Computed values

Mg3CaBa2 (space group P4/mmm, no. 123), neutral vacant barium site, 24-atom supercell, referenced to the pure elements | DFT (LDA) | E_form: 1.93 eV
Cr8N (space group P42/mnm, no. 136), neutral vacant chromium site (14-fold site), periodic cell with 36 atoms | r2SCAN+rVV10 (remark: doubtful) | spin polarisation of the electronic states near the Fermi level: -12.49 % | total magnetic moment per cell: 3.522 Bohr magnetons | highest spin moment of any atom: 2.266 Bohr magnetons
full-Heusler Ru2TiGe | DFT (PBEsol) | calculated bandgap: 0.00 eV
(100) AgAu2 surface (space group Cmcm, no. 63), thickness t = 6.1 Å | DFT (PBEsol) | workfunction: 4.92 eV
Al4Ni3Ru3Nb2 (space group P1, no. 1), neutral vacant aluminum site (next to 5 Al, 1 Nb, 4 Ni and 4 Ru), periodic cell with 36 atoms | WC | density of states N(E) averaged over approximately EF ± 0.4 eV: 0.537 states/eV per atom
MoInO4 (space group Cmmm) | GAM | net magnetic moment μ: 0.17 μB/atom
SiSn (space group P4322), (001) surface, 7.4 Å film, hydrogen-capped | DFT (r2SCAN) | IP: 5.44 eV
GaAg2Ti (space group P4/mmm, no. 123) | hybrid DFT (HSE06) | density of states N(E) averaged over approximately EF ± 0.4 eV: 0.408 states/eV per atom | spin polarisation of the electronic states near the Fermi level: 2.95 % | highest spin moment of any atom: 1.089 Bohr magnetons
(100) Al2Pd8Sb surface (space group C2/m, no. 12), thickness t = 6.6 Å | DFT (r2SCAN) | nearest-neighbor distance averaged over all atoms: 2.531 Å | slab thickness between the outermost nuclei: 5.036 Å | smallest interatomic separation: 2.442 Å
Sr2Ag3In6 (space group P31m), neutral H interstitial, 33-atom cell | DFT (r2SCAN) | greatest distance moved by any host atom: 0.123 Å
ZnFe14Ge (space group Cmmm, no. 65) | DFT (PBEsol) | density of states N(E) averaged over approximately EF ± 0.4 eV: 0.923 states/eV per atom | spin polarisation of the electronic states near the Fermi level: 3.34 % | highest spin moment of any atom: 2.322 Bohr magnetons
SrMoO4 (space group P21/c), (001) surface, 7.0 Å film | hybrid DFT (HSE06) | CBM depth below vacuum: 2.66 eV
NiCu3PtNb (space group R3m, no. 160) | DFT (r2SCAN) | formation energy from the elements: -0.24 eV per atom
(101) W4VNb5 surface (space group P4/mmm, no. 123), thickness t = 6.3 Å | HISS | density of states N(E) averaged over approximately EF ± 0.2 eV: 0.683 states/eV per atom
Sn2Ag3AuNi6 (space group P3m1, no. 156) | N12 | formation energy from the elements: 0.00 eV per atom
Cd2HgSe3 (space group Cm), neutral Se interstitial, 30-atom cell, from the pure elements | DFT (LDA) (remark: doubtful: it includes the strain energy of another functional's geometry) | E_form: 0.98 eV
LaSrGe4 (space group I-4m2, no. 119) | DFT (r2SCAN) | density of states N(E) averaged over approximately EF ± 0.4 eV: 0.319 states/eV per atom
(100) SnNbHf surface (space group I4/mmm, no. 139), thickness t = 6.0 Å | DFT (r2SCAN) | workfunction: 4.32 eV
Ca2Pt2Pd2P3 (space group I-4m2) | BLYP | calculated bandgap: 0.00 eV
Zn2Rh4Sr3, slab cut parallel to the (001) plane, film thickness ~8 Å, plane indexed on the ordered lattice | LDA (VWN) | density of states N(E) averaged over approximately EF ± 0.2 eV: 0.987 states/eV per atom
Zr3AlSe (space group Cmcm) | DFT (r2SCAN) | Debye temperature ΘD from the average sound velocity: 367.7 K
(110) Al3Ni2Ta surface (space group P4/mmm, no. 123), thickness t = 8.1 Å | hybrid DFT (HSE06) | workfunction: 4.61 eV
Ni2Zr2Si3 (space group P21/m, no. 11), titanium on the zirconium site (9-fold site), 1 of 8 replaced | DFT (r2SCAN) | density of states N(E) averaged over approximately EF ± 0.4 eV: 0.454 states/eV per atom
(010) In2S3 surface (space group Fddd, no. 70), thickness t = 5.4 Å | hybrid DFT (HSE06) | IP: 6.99 eV
Mg2Pb3S3Se2 (space group R-3m), (11-20) surface, 6.0 Å film | AM05 (remark: doubtful: it includes the strain energy of another functional's geometry) | surface formation energy: 0.63 J/m2
Ni2La2SbP (space group P-6m2, no. 187), platinum on the nickel site (next to 3 Sb), 1 of 8 replaced | DFT (PBEsol) | density of states N(E) averaged over approximately EF ± 0.4 eV: 0.569 states/eV per atom
ilmenite-type TiNiO3, molybdenum on the titanium site, 1 of 8 replaced | DFT (r2SCAN) (remark: not the ground state; doubtful) | total magnetic moment per cell: 14 Bohr magnetons | highest spin moment of any atom: 1.656 Bohr magnetons
In2ZnPd4Sc (space group Immm, no. 71) | DFT (r2SCAN) | density of states N(E) averaged over approximately EF ± 0.4 eV: 0.343 states/eV per atom
Hf2ZrS4Te2 (space group P-3m1), neutral Te-on-S antisite (next to 3 Hf), 36-atom cell, from the pure elements | MS-PBEl (remark: doubtful: it includes the strain energy of another functional's geometry) | E_form: 1.42 eV
(110) CoSc2Mg2 surface (space group I4/mmm, no. 139), thickness t = 8.8 Å | DFT (PBEsol) | net magnetic moment μ: 0.00 μB/atom
(11-20) CrMoWC3 surface (space group P3m1, no. 156), thickness t = 7.1 Å | r2SCAN+rVV10 | density of states N(E) averaged over approximately EF ± 0.2 eV: 0.451 states/eV per atom
Rh3Ta (space group P63/mmc, no. 194) | PBEsol+DMFT | maximum long-time d-shell magnetic moment in the paramagnetic phase: 0.055 Bohr magnetons | maximum short-time (τ = 0) d-shell moment: 1.262 Bohr magnetons | quasiparticle mass enhancement: 1.126